Calculated properties

- amorphous In-Ga-Zn oxide (In:Ga:Zn = 1:4:1), O atom (bonded to 3 Ga; 3.63 Å from the defect) at interstitial H (charge +1; as a hydroxyl; nearest metals Ga at 2.3 Å, Zn at 2.5 Å, Ga at 2.5 Å, Ga at 2.5 Å and Zn at 2.8 Å): LAK on r²SCAN geometries (remark: such values missed their lab check; a learned potential made the glass) C_Q (e²qQ/h) of ¹⁷O 4.15 MHz
- a-InGaZnO4 model prepared by cooling at 270 K/ps, Zn atom (bonded to 4 O; 2.60 Å from the defect) at interstitial H (charge -1; as a hydroxyl; nearest metals Zn at 2.6 Å, In at 2.7 Å, In at 2.7 Å, In at 2.7 Å and In at 2.9 Å): LAK on r²SCAN geometries (remark: such values missed their lab check; a learned potential made the glass; it may ionize in a larger cell; metals trap two of the electrons, and in HSE06 such forms are almost never as stable as charge +1) QCC C_Q for Zn-67 29.6 MHz
- one H substituting for O in amorphous In-Ga-Zn oxide (In:Ga:Zn = 4:1:1), mean across sites: DD-PBE0 + transition-state theory with r²SCAN prefactors (remark: a learned potential made the glass; not checked against measurements; in r2SCAN it would probably ionise first at some sites) common logarithm of the jump frequency in s⁻¹, lowest-barrier step from H on a metal to a hydroxyl group, charge +1, 100 °C -2.3, common logarithm of the jump frequency in s⁻¹, lowest-barrier step from H on a metal to a hydroxyl group, charge +1, 250 °C 2.0, common logarithm of the jump frequency in s⁻¹, lowest-barrier step from H on a metal to a hydroxyl group, charge +1, 400 °C 4.5
- amorphous indium gallium zinc oxide with an atomic ratio of In:Ga:Zn = 3:2:1, O atom (bonded to 2 In and 1 Zn; 2.72 Å from the defect) at an O vacancy (charge +2; the missing O was bonded to 3 In and 1 Ga; nearest metals Ga at 2.1 Å, In at 2.3 Å, In at 2.4 Å, In at 2.8 Å and Zn at 2.9 Å): HSE06 on r²SCAN geometries (remark: such values missed their lab check; a learned potential made the glass; includes a lasting rearrangement of the glass) C_Q (e²qQ/h) of ¹⁷O 5.84 MHz
- sandwich of non-crystalline HfO2 between TaN(001) slabs (oxygen content raised by 4.8 atoms per nm²), O atom (bonded to 2 Ta at 2.16 to 2.23 Å and 2 Hf at 2.22 to 2.31 Å; 1.8 Å from the defect's centre; 1.9 Å into the amorphous HfO2 from the electrode's outer plane) at an O vacancy (2.0 Å into the amorphous HfO2 from the electrode's outer plane) in a stack: r²SCAN ΔSCF (remark: atoms' shifts narrowly missed their lab check; one small model of the interface; the stack has a lower, rebuilt form; includes a wider rearrangement of the stack; atoms move off their sites; a lower structure may be missing; the oxide's binding energies are probably too high) O 1s binding energy relative to the Fermi level, calibrated to one measured line 530.71 eV
- (0001)-oriented LaF3 surface, reaction La* + 3 F* + 2 NH3(g) → La vacancy + LaF3(NH3)2(g) at a top La atom (originally bonded to 9 F), surface unit cell of 1.33 nm²: r²SCAN+rVV10 (remark: not checked against measurements) ΔE_rxn per atom removed (overall reaction) 4.53 eV
- structurally distorted (100)-oriented cubic TaN with a bare surface, surface Ta atom (bonded to 5 N; 0.7 Å below the surface's top heavy atom; one of 16 alike): r²SCAN on r²SCAN+rVV10 geometries (remark: the thin slab distorts; the surface is metastable, as it has a lower form) Bader effective charge of tantalum in the ground state 1.77 e, Ta Bader charge (core-hole state, incl. hole charge) 1.27 e
- aluminium nitride (AlN), antisite aluminum on the nitrogen sublattice, charge +1, spin 3/2, about C3v symmetry, nucleus: Al with 4 N at 1.87 to 1.90 Å, 4.91 Å from the atom with the most spin, mean of 6 alike: HSE06 (remark: the isotropic part lacks core polarization) principal ²⁷Al hyperfine coupling of smallest magnitude 3.42 MHz, aluminum-27 A-tensor principal value ranked second by magnitude 3.50 MHz, principal ²⁷Al hyperfine coupling of largest magnitude 5.09 MHz
- decomposition SiClF* → SiCl* + F* over Si-terminated PtSi(011), indexed with b < a < c: optB88-vdW//rev-vdW-DF2 (remark: not checked against measurements) reaction energy with each species adsorbed separately -0.35 eV
- amorphous Si3N4 with 4.3 NH2 and 4.3 NH per nm², carrying the product of Mo(CO)6 → Mo(CO)5* + CO, H2 adsorbed, 1.16 nm² cell, gas at 10 Pa: transition-state theory on r²SCAN+rVV10 (remark: not checked against measurements; one patch of a glass that a learned potential made; the slab has a lower form) log10(equilibrium coverage) of the molecularly adsorbed species at 250 °C, as a fraction of sites and with reactions neglected -7.6
- Ca-doped antipolar orthorhombic Pbca ZrO2 with 3.12% Ca on the cation sites and 1.56% charge-compensating O vacancies on the O sites, 0% biaxial strain relative to the polar phase's (001) plane, lowest-energy orientation for this phase, one Zr31CaO63 SQS cell: LDA (remark: not checked against measurements) shortest pseudocubic lattice parameter 5.020 angstrom, intermediate-length cell edge in the pseudocubic setting 5.041 angstrom, pseudocubic long-axis length 5.214 angstrom
- cation-deficient rocksalt AlN with 18.8% Zr and 6.25% compensating vacancies on the cation sublattice, 0 GPa, Al36Zr9N48 quasirandom supercell, single configuration: HSE06 on r²SCAN+rVV10 geometries (remark: not checked against measurements) VBM relative to wurtzite, aligned at the anions -0.02 eV, CBM offset from the wurtzite phase with alignment at the anions -0.77 eV
- single gas-phase pair of neutral O and Co atoms, lowest state found, E(AB) − E(A) − E(B): scalar-relativistic CCSD(T) (remark: not checked against measurements) interatomic potential at 0.125 Å 10452.2 eV, interatomic potential at 0.15 Å 7561.0 eV, interatomic potential at 0.2 Å 4286.1 eV, interatomic potential at 0.25 Å 2647.7 eV, interatomic potential at 0.3 Å 1756.9 eV, interatomic potential at 0.35 Å 1225.4 eV
- CH2C(O)CHCO* → CH2C(CH)O* + CO* on Ni(111): RPBE//rev-vdW-DF2 (remark: not checked against measurements) reaction energy with each species adsorbed separately -0.54 eV
- gaseous CoI(CO)2⁺, quartet, cation of: dicarbonyliodocobalt: ωB97X-D3(BJ) (remark: a ground state's spin is unsure) Co–I distance 2.404 angstrom, distance between the central Co atom and a coordinating C atom 2.027 angstrom, C–Co–C angle 146 deg, C–Co–I angle 107 deg
- the gas-phase dissociation CH2tBu⁺ (rearranged) → CH3C(CH)(CH3)2 + H⁺, parent molecule: neopentyl radical: ωB97M-V//ωB97X-D3(BJ) (remark: not checked against measurements; a ground state's spin is unsure) dissociation energy D_0 11.71 eV